First-principles data

aluminum phosphide in P42/mnm (temperature: 300) was studied in Boltzmann equation in r2SCAN+rVV10, where its direction-averaged lattice thermal conductivity κ_L at room temperature from dispersion-corrected r2SCAN equals 51.4 W m⁻¹ K⁻¹, its minimum principal component of κ_ph(300 K) from the BTE at the r²SCAN level equals 43.51 W m⁻¹ K⁻¹, its max-to-min anisotropy ratio of the phonon thermal conductivity at room temperature from r²SCAN BTE calculations equals 1.54, its mean relative phonon linewidth at room temperature (BTE, r2SCAN) equals 0.50 % and its fraction of the phonon thermal conductivity carried by interband tunneling at room temperature (r2SCAN BTE) equals 0.00 %. In the lab, AlP (zincblende, F-43m) shows a thermal conductivity of 90 W/(m K) (298 K).
Within r2SCAN+U, LaCu3FeHfTi2O12 in P-1 is found to have a shear modulus G of 113 GPa and a Young modulus of 287 GPa.
Fe5F18 in P-31m (temperature: 300) was studied in r2SCAN+U (remark: without scattering by spins), where its r2SCAN+U Boltzmann-transport lattice thermal conductivity κ_l along the highest-κ direction at room temperature equals 3.81 W m⁻¹ K⁻¹, its directionally averaged isotopically pure lattice thermal conductivity κ_lat at room temperature from the Boltzmann transport equation with r²SCAN+U equals 2.63 W m⁻¹ K⁻¹, its a-axis lattice thermal conductivity κ_lat at room temperature (r2SCAN+U, phonon BTE) equals 2.04 W m⁻¹ K⁻¹, its κ_lat,b (300 K, BTE, r²SCAN+U) equals 2.04 W m⁻¹ K⁻¹ and its c-axis lattice thermal conductivity at room temperature from the Boltzmann transport equation with r2SCAN+U equals 3.81 W m⁻¹ K⁻¹.
Within r2SCAN's bands with HSE06's correction to the gap (with spin-orbit coupling), pyrite platinum diphosphide (temperature: 600, doping: 21) is found to have a computed band gap with SOC (negative for band overlap) of 1.68 eV.
magnesium oxide in P63/mmc was studied in r2SCAN, where its ΔH_f equals -2.93 eV atom⁻¹. Experiment gives MgO (periclase, Fm-3m) a formation enthalpy of -601.7 kJ/mol, or -3.1181 eV/atom (298 K, coarse crystals).
Within HSE06, Sr3Al2Si3O12 in Ia-3d is found to have a computed band gap of 6.41 eV.
magnesium nitride (Mg3N) in R-3c was studied in PBEsol, where its ΔH_f equals -0.24 eV atom⁻¹.
Within r2SCAN+rVV10, the (130) surface of Zn4BiSb7 in P21 (remark: may be polar) is found to have a specific surface energy of 0.57 J/m^2.
lead copper oxide (Pb3Cu2O4) in P4/mnc was studied in r2SCAN+U, where its shear modulus G equals 11 GPa and its Young modulus equals 31 GPa.
Within r2SCAN, Li2Cu5Zn5 intermetallic in Pmm2 is found to have a width of the hyperbolic energy window of 0.00 eV, a C* value in CIELAB colour space of 31, a lightness L* of 92, a CIELAB red–green component of -3, a b* color value (+ yellow, − blue) of 31 and a plasma energy (minimum over polarisation directions) of 7.76 eV.
Re6IrPt intermetallic in P-6m2 was studied in r2SCAN, where its TDDFT reflectance at 58.4 nm equals 42.5 %, its TDDFT reflectance at 30.4 nm equals 0.63 %, its TDDFT absorption depth at 58.4 nm equals 3.8 nm and its TDDFT absorption depth at 30.4 nm equals 25.7 nm.
magnesium palladium boride (MgPd3B) in I4/mcm was studied in r2SCAN, where its ΔH_f equals -0.47 eV atom⁻¹.